the reaction HCHO* → CH2* + O* on Ru(0001) precovered with 1.9 (EtCp) per nm², 1.59 nm² cell; optB88-vdW//rev-vdW-DF2 (remark: the same calculation in rev-vdW-DF2 missed its lab check on clean surfaces' barriers); activation energy from the adsorbed reactant: 0.91 eV; Ea,rev (from separately adsorbed products): 1.83 eV
SiClOH* ⟶ OH* + SiCl* dissociation on the mixed Ru/Si-terminated (110) facet of RuSi (CsCl type); RPBE//rev-vdW-DF2; activation energy from the adsorbed reactant: 1.24 eV
PH2(a) → PH(a) + H(a) on NiAl(110)-Al/Ni; RPBE//rev-vdW-DF2; activation energy from the adsorbed reactant: 0.33 eV
reaction Ir(EtCp)(cod)* → Ir(cod)* + (EtCp)* on Al/Ir-terminated IrAl(110), cod: 1,5-cyclooctadiene; rev-vdW-DF2 (remark: this method missed its lab check; the saddle is mainly another motion than the bond's breaking); activation energy from the adsorbed reactant: 1.15 eV; Ea,app (from the gas-phase reactant): 0.18 eV
the reaction SiF2I* → SiFI* + F* on Si-terminated TaSi2(10-12); rev-vdW-DF2 (remark: this method missed its lab check); activation energy from the adsorbed reactant: 0.57 eV
elementary step Ti(NH2)(HF)F2* → Ti(NH2)F2* + HF* on TiN(100) with mixed N/Ti termination; RPBE//rev-vdW-DF2 (remark: freeing the products takes more than this barrier; a reactant or product has no intact minimum); activation energy from the adsorbed reactant: 0.00 eV
ring ligand detachment from adsorbed Co(cyclo[CCHCHCHCH]) to form Co* and cyclo[CCHCHCHCH]* on the mixed Al–Co termination of CoAl(110); optB88-vdW//rev-vdW-DF2 (remark: the same calculation in rev-vdW-DF2 missed its lab check; the saddle has no imaginary mode on a rigid slab); activation energy from the adsorbed reactant: 0.71 eV
the reaction Mo(NH)Br3* → MoBr3* + NH* on Mo/N-terminated β-Mo2N(001); optB88-vdW//rev-vdW-DF2 (remark: the same calculation in rev-vdW-DF2 missed its lab check; the program warned about an electronic state; a reactant or product has no intact minimum); activation energy from the adsorbed reactant: 1.03 eV
dissociation of adsorbed MoOCl4 into adsorbed MoCl4 and O on H-precovered Mo(321) (10.8 H atoms per nm²), 1.11 nm² cell; RPBE//rev-vdW-DF2 (remark: it may split as it lands; the barrier may be too high, as the path starts above the reactants' lowest state; the layer rearranges into a higher form than its reference, and a lower one may exist; further bonds break past the saddle); activation energy from the adsorbed reactant: 0.35 eV
HI* → H* + I* on Al-terminated γ-TiAl(110); optB88-vdW//rev-vdW-DF2 (remark: the same calculation in rev-vdW-DF2 missed its lab check; the path may rise further; only an estimate, as no saddle converged); activation energy from the adsorbed reactant: 0.08 eV; Ea,app (from the gas-phase reactant): -0.25 eV
Al(acac)I* → AlI* + acac* on the Al/Rh-terminated RhAl(110) surface, acac: acetylacetonate; optB88-vdW//rev-vdW-DF2 (remark: the same calculation in rev-vdW-DF2 missed its lab check; a pose with a barely broken bond is lower); activation energy from the adsorbed reactant: 1.63 eV
AlBr2Cl* → AlBrCl* + Br* on the Al-terminated Al3Ta(110) surface; optB88-vdW//rev-vdW-DF2 (remark: the same calculation in rev-vdW-DF2 missed its lab check); activation energy from the adsorbed reactant: 0.42 eV; Ea,app (from the gas-phase reactant): -1.96 eV
SiI2* → SiI* + I* on the Si-terminated NbSi2(10-12) surface; rev-vdW-DF2 (remark: this method missed its lab check; the surface itself rearranges); activation energy from the adsorbed reactant: 0.07 eV
CF2(a) → CF(a) + F(a) on the Cu(111) facet; rev-vdW-DF2 (remark: this method missed its lab check); activation energy from the adsorbed reactant: 0.69 eV
reaction CH* → C* + H* on Ni/Si-terminated NiSi(010) (axes b < a < c); r2SCAN+rVV10//rev-vdW-DF2 (remark: the same calculation in rev-vdW-DF2 missed its lab check); activation energy from the adsorbed reactant: 1.01 eV
SiHF(a) → SiF(a) + H(a) on the Rh(111) facet; rev-vdW-DF2 (remark: this method missed its lab check; the saddle is mainly another motion than the bond's breaking); activation energy from the adsorbed reactant: 0.01 eV